Calculated properties

* SiCl3F on a tetragonal MoSi2(110) surface terminated by both Mo and Si atoms: detailed balance with unit sticking on r²SCAN+rVV10//rev-vdW-DF2 (remark: the same calculation in rev-vdW-DF2 missed its lab check on binding energies) log10 of the desorption rate constant in s⁻¹ at 200 °C -0.3, log10 of the desorption rate constant in s⁻¹ at 300 °C 2.6, log10 of the desorption rate constant in s⁻¹ at 400 °C 4.5
* the reaction TiCl* → Ti* + Cl* on Si/Ti-terminated C54-TiSi2(131) (axes a < b < c): harmonic transition-state theory on optB88-vdW//rev-vdW-DF2 (remark: the same calculation in rev-vdW-DF2 missed its lab check on barriers) base-10 logarithm of the forward reaction rate constant in s⁻¹ at 200 °C 3.7, base-10 logarithm of the forward reaction rate constant in s⁻¹ at 300 °C 5.2, base-10 logarithm of the forward reaction rate constant in s⁻¹ at 400 °C 6.3, log10(k_rev/s⁻¹) at 300 °C, per site at unit coverages 10.3
* the gas-phase dissociative electron attachment e⁻ + TaO(OH)2 → TaO(OH)⁻ + OH: PBE0-D3(BJ)//ωB97X-D3(BJ) (remark: not checked against measurements) thermochemical threshold at 0 K 4.36 eV
* clean (110) facet of W, reaction Hf(NMe2)4 → Hf(NMe2)3* + NMe2* (Hf(NMe2)4 = tetrakis(dimethylamido)hafnium) at a full inhibitor layer of diethyl sulfide (bound by Et2S → C2H5S* + C2H5*; 2.7 per nm²), less one molecule per cell,, 1.48 nm² of surface per supercell: r²SCAN+rVV10 (remark: not checked against measurements; the inhibitors move aside, over an unknown barrier) final-state energy with products adsorbed, relative to reactants at infinite separation -0.61 eV